| compound | space group | functional | volume [Å^3/atom] |
|---|---|---|---|
| tetragonal Au3In4Sn2 | #119 | r2SCAN | 24.2 |
| orthorhombic LaSeCl | #62 | r2SCAN | 25.5 |